We ran r2SCAN on HSE06 geometries on a vacancy of Hf in monoclinic HfO2 (space group P21/c) (charge -3, spin 1/2, about C1 symmetry, nucleus: O with 4 Hf at 2.17 to 2.29 Å and 1 O at 2.20 Å, 2.2 Å from the atom with the most spin) (remark: this charge is never the stable one; in a test radical the isotropic part was over 25% off the all-electron value) and found that its isotropic hyperfine parameter a for ¹⁷O is -65.8 MHz and its ¹⁷O anisotropic HFCC A_aniso (A∥ = A_iso + 2A_aniso) is -34.6 MHz.

When N on O's site next to a vacancy of O in HfZrO4 (space group Pc) (polar orthorhombic phase, Hf and Zr in alternate (001) planes, charge 0, spin 1/2, on the O site with 1 Hf and 2 Zr at a mean 2.11 Å and the O site with 2 Hf and 2 Zr at a mean 2.19 Å, about C1 symmetry, nucleus: O with 2 Zr at 2.14 to 2.16 Å and 2 Hf at 2.14 to 2.28 Å, 2.16 Å from the atom with the most spin) is calculated with PBEsol on HSE06 geometries, the isotropic hyperfine parameter a for ¹⁷O is -14.3 MHz, the ¹⁷O anisotropic HFCC A_aniso (A∥ = A_iso + 2A_aniso) is -2.00 MHz, the ¹⁷O quadrupolar coupling constant C_Q is -1.13 MHz and the integrated spin magnetization in the atom's Voronoi volume is 0.015 electrons.

We ran PBEsol on HSE06 geometries on Al on Si's site next to interstitial H in alpha-quartz SiO2 (space group P3221) (charge +1, spin 1/2, about C1 symmetry, nucleus: O with 1 Si at 1.61 Å and 1 Al at 1.69 Å, 2.65 Å from the atom with the most spin) (remark: HSE06, which gave the structure, may spread the hole too far) and found that its isotropic hyperfine parameter a for ¹⁷O is -6.09 MHz, its ¹⁷O anisotropic HFCC A_aniso (A∥ = A_iso + 2A_aniso) is -31.2 MHz, its ¹⁷O quadrupolar coupling constant C_Q is 4.15 MHz and its integrated spin magnetization in the atom's Voronoi volume is 0.202 electrons.

We ran DD-PBE0 on HSE06 geometries on substitutional Al on the Si site neighboring H in an interstitial position in sinoite (Si₂N₂O) (charge -1, spin 1/2, about C1 symmetry, nucleus: O with 2 Si at 1.61 to 1.63 Å, 2.46 Å from the atom with the most spin) (remark: this charge is never the stable one) and found that its isotropic hyperfine parameter a for ¹⁷O is -15.6 MHz, its ¹⁷O anisotropic HFCC A_aniso (A∥ = A_iso + 2A_aniso) is -3.51 MHz, its ¹⁷O quadrupolar coupling constant C_Q is -5.42 MHz and its integrated spin magnetization in the atom's Voronoi volume is 0.019 electrons.

When a missing Al atom in alpha-Al₂O₃ (space group R3̄c, #167) (charge +3, spin 2, about C1 symmetry, nucleus: O with 4 Al at 1.86 to 1.97 Å, 2.33 Å from the atom with the most spin) is calculated with DD-PBE0 on HSE06 geometries (remark: a lower, rearranged state exists; the state is in doubt; the ground state is unsure), the isotropic hyperfine parameter a for ¹⁷O is -6.03 MHz, the ¹⁷O anisotropic HFCC A_aniso (A∥ = A_iso + 2A_aniso) is -4.29 MHz, the ¹⁷O quadrupolar coupling constant C_Q is 2.79 MHz and the integrated spin magnetization in the atom's Voronoi volume is 0.094 electrons.

When N on O's site next to a vacancy of Zn in wurtzite ZnO (space group P63mc) (charge +1, spin 1, about C1 symmetry, nucleus: O with 1 N at 1.24 Å, part of the defect, 1.24 Å from the atom with the most spin) is calculated with PBEsol on HSE06 geometries, the isotropic hyperfine parameter a for ¹⁷O is -15.0 MHz, the ¹⁷O anisotropic HFCC A_aniso (A∥ = A_iso + 2A_aniso) is 35.8 MHz, the ¹⁷O quadrupolar coupling constant C_Q is -5.93 MHz and the integrated spin magnetization in the atom's Voronoi volume is 0.809 electrons.

When substitutional Al on the Ga site neighboring a missing Zn atom in InGaZnO₄ (space group P2/m, #10) (Ga and Zn ordered in rows, charge -1, spin 1/2, about C1 symmetry, nucleus: O with 1 Ga at 1.90 Å and 1 Zn at 1.99 Å, with the most spin) is calculated with HSE06 (remark: this charge is never the stable one), the isotropic hyperfine parameter a for ¹⁷O is -47.9 MHz, the ¹⁷O anisotropic HFCC A_aniso (A∥ = A_iso + 2A_aniso) is -127 MHz, the ¹⁷O quadrupolar coupling constant C_Q is -13.7 MHz, the η is 0.39, the integrated spin magnetization in the atom's Voronoi volume is 0.850 electrons and the s-projected spin magnetization within the atom's PAW sphere is 0.012 electrons.

When substitutional Co on the In site in bixbyite In₂O₃ (charge +1, spin 1/2, on the In site with 6 O at a mean 2.18 Å, about S6 symmetry, nucleus: O with 4 In at 2.11 to 2.24 Å, 4.02 Å from the atom with the most spin, mean of 6 alike) is calculated with r2SCAN on HSE06 geometries (remark: in a test radical the isotropic part was over 25% off the all-electron value), the isotropic hyperfine parameter a for ¹⁷O is -0.99 MHz and the ¹⁷O anisotropic HFCC A_aniso (A∥ = A_iso + 2A_aniso) is -0.56 MHz.

We ran HSE06 on interstitial O in monoclinic ZrO₂ (charge +1, spin 1/2, about C1 symmetry, nucleus: O with 3 Zr at 2.06 to 2.15 Å and 1 O at 2.32 Å, 2.32 Å from the atom with the most spin) (remark: this charge is never the stable one) and found that its isotropic hyperfine parameter a for ¹⁷O is -22.3 MHz, its ¹⁷O anisotropic HFCC A_aniso (A∥ = A_iso + 2A_aniso) is -17.0 MHz, its ¹⁷O quadrupolar coupling constant C_Q is 1.07 MHz, its η is 0.45, its integrated spin magnetization in the atom's Voronoi volume is 0.097 electrons and its s-projected spin magnetization within the atom's PAW sphere is 0.003 electrons.

When a lanthanum–oxygen divacancy in hexagonal La₂O₃ (space group P3̄m1, #164) (charge -2, spin 1/2, on the O site with 4 La at a mean 2.39 Å, about Cs symmetry, nucleus: O with 6 La at 2.61 to 2.81 Å, 6.52 Å from the atom with the most spin, mean of 2 alike) is calculated with HSE06, the isotropic hyperfine parameter a for ¹⁷O is -7.76 MHz, the ¹⁷O anisotropic HFCC A_aniso (A∥ = A_iso + 2A_aniso) is -1.11 MHz, the ¹⁷O quadrupolar coupling constant C_Q is 0.52 MHz, the η is 0.28, the integrated spin magnetization in the atom's Voronoi volume is 0.009 electrons and the s-projected spin magnetization within the atom's PAW sphere is 0.001 electrons.

When a missing Sr atom in antiferrodistortive SrTiO₃ (charge -1, spin 1/2, about C1 symmetry, nucleus: O with 2 Ti at 1.86 to 1.98 Å and 3 Sr at 2.68 to 2.83 Å, 2.79 Å from the atom with the most spin, mean of 2 alike) is calculated with PBEsol on HSE06 geometries (remark: this charge is never the stable one; some of the distortion may be the host's own), the isotropic hyperfine parameter a for ¹⁷O is -1.98 MHz, the ¹⁷O anisotropic HFCC A_aniso (A∥ = A_iso + 2A_aniso) is -6.23 MHz, the ¹⁷O quadrupolar coupling constant C_Q is -0.33 MHz and the integrated spin magnetization in the atom's Voronoi volume is 0.039 electrons.

When substitutional F on the O site neighboring a missing Sn atom in cassiterite (SnO₂) (charge -2, spin 1/2, about C1 symmetry, nucleus: O with 3 Sn at 2.07 to 2.08 Å, 2.63 Å from the atom with the most spin) is calculated with DD-PBE0 on HSE06 geometries, the isotropic hyperfine parameter a for ¹⁷O is -12.7 MHz, the ¹⁷O anisotropic HFCC A_aniso (A∥ = A_iso + 2A_aniso) is -11.5 MHz, the ¹⁷O quadrupolar coupling constant C_Q is 5.82 MHz and the integrated spin magnetization in the atom's Voronoi volume is 0.061 electrons.

We ran HSE06 on a missing Y atom in cubic Y₂O₃ (space group Ia3̄, #206) (charge -2, spin 1/2, on the Y site with 6 O at a mean 2.28 Å, about C1 symmetry, nucleus: O with 3 Y at 2.29 to 2.41 Å, with the most spin) (remark: this charge is never the stable one) and found that its isotropic hyperfine parameter a for ¹⁷O is -40.7 MHz, its ¹⁷O anisotropic HFCC A_aniso (A∥ = A_iso + 2A_aniso) is -126 MHz, its ¹⁷O quadrupolar coupling constant C_Q is -16.0 MHz, its η is 0.03, its integrated spin magnetization in the atom's Voronoi volume is 0.888 electrons and its s-projected spin magnetization within the atom's PAW sphere is 0.012 electrons.

We ran DD-PBE0 on HSE06 geometries on substitutional P on the O site in rocksalt MgO (charge +1, spin 1, about D3d symmetry, nucleus: O with 6 Mg at 2.08 to 2.10 Å, 5.95 Å from the atom with the most spin, mean of 6 alike) and found that its isotropic hyperfine parameter a for ¹⁷O is -0.36 MHz, its ¹⁷O anisotropic HFCC A_aniso (A∥ = A_iso + 2A_aniso) is -0.27 MHz, its ¹⁷O quadrupolar coupling constant C_Q is 0.04 MHz and its integrated spin magnetization in the atom's Voronoi volume is 0.002 electrons.